Calculated properties

reaction NH* + O* → OH* + N* on Si-terminated MnP-type RhSi(011) (axes b < a < c) / harmonic transition-state theory on rev-vdW-DF2 (remark: this method missed its lab check on barriers) / log10 of the backward rate constant in s⁻¹ (300 °C, per site at unit coverages) 8.3